Simulation summary

| formula | space group | theory | perceptual lightness L* | CIELAB a* | colour coordinate b* | CIELAB chroma C* |
|---|---|---|---|---|---|---|
| La9Al3O2 | P-3m1, no. 164 | r2SCAN | 82 | 1 | 1 | 1 |
| Ti8Bi | I4/mmm | r2SCAN | 77 | 4 | 0.00 | 4 |
| LaYRhGa | Amm2, no. 38 | r2SCAN | 76 | 2 | 2 | 3 |
| Y3RuAu2 | P4/mmm, no. 123 | r2SCAN | 77 | -6 | 15 | 16 |
| NiPt4Cu | P4/mmm, no. 123 | r2SCAN | 87 | 0.00 | 4 | 4 |
| SrPdCuGa | R3m | r2SCAN | 81 | 8 | 10 | 13 |
| BaRhZnIn2 | P4/mmm, no. 123 | r2SCAN | 76 | -2 | -7 | 7 |
| Y2NiAg | P21/m, no. 11 | r2SCAN | 80 | 0.00 | 4 | 4 |
| Y3Zr3IrTe2 | P-62m, no. 189 | r2SCAN | 74 | 3 | 9 | 9 |
| Ru3Ir5 | Pmm2, no. 25 | r2SCAN | 85 | -1 | -3 | 3 |
| Y6Ni2In | Immm, no. 71 | r2SCAN | 78 | 2 | 5 | 5 |
| Ag2Au3F6 | R-3c | r2SCAN | 46 | -2 | -8 | 8 |
| HfMoSb4 | Cm, no. 8 | r2SCAN | 77 | 1 | 0.00 | 1 |
| Ta5RhPt4 | P4/mmm, no. 123 | r2SCAN | 82 | -1 | 3 | 4 |
| Ba2AgAl3Ge4 | P-4m2, no. 115 | r2SCAN | 77 | 0.00 | -1 | 1 |
| Sr2Pd2Pb | C2/c, no. 15 | r2SCAN | 77 | -1 | 7 | 7 |